With B3LYP-D4/C-PCM with no outer waters, we obtain for aqueous [Mg(C6H5O7)(OH)(H2O)2]²⁻ (octahedral, singlet, ligand bound by 1 alcohol OH and 2 carboxyl O, protonated at coordinated alcohol O; ligand, in any protonation state: citrate) a harmonic frequency of the highest-energy normal mode of 3841 cm-1.
Calculations on the dication [Zr(C3H4O3)(H2O)6]²⁺ in water (square antiprismatic, singlet, ligand bound by 1 alcohol O and 1 carboxyl O; ligand, in any protonation state: L-lactate) with B3LYP-D4/C-PCM with no outer waters yield a harmonic frequency of the highest-energy normal mode of 3819 cm-1.
With B3LYP-D4/C-PCM with no outer waters, we obtain for [Ba(NO3)(OH)(H2O)7] (solvent: water) (roughly tricapped trigonal prismatic, singlet, ligand bound by 1 O; ligand, in any protonation state: nitrate) a harmonic frequency of the highest-energy normal mode of 3844 cm-1.
Calculations on the dication [Rh(C6H5N3)(OH)(H2O)4]²⁺ in water (octahedral, singlet, ligand bound by 1 ring N, protonated at ring N; ligand, in any protonation state: benzotriazole) with B3LYP-D4/C-PCM with no outer waters yield a harmonic frequency of the highest-energy normal mode of 3782 cm-1.
Calculations on the dication [Sc(NH2O)(H2O)5]²⁺ in water (distorted pentagonal bipyramidal, singlet, ligand bound by 1 O on N and 1 amine N; ligand, in any protonation state: hydroxylamine) with B3LYP-D4/C-PCM with no outer waters yield a harmonic frequency of the highest-energy normal mode of 3842 cm-1.
With B3LYP-D4/C-PCM with no outer waters, we obtain for aqueous [Sc(C3H2O4)2(H2O)2]⁻ (octahedral, singlet, ligand bound by 4 carboxyl O; ligand, in any protonation state: malonate) a harmonic frequency of the highest-energy normal mode of 3828 cm-1.
With B3LYP-D4/C-PCM with no outer waters, we obtain for [B(H3SiO4)2(OH)] (solvent: water) (trigonal planar, singlet, ligand bound by 2 O, protonated at O ×6; ligand, in any protonation state: silicate) a harmonic frequency of the highest-energy normal mode of 3813 cm-1.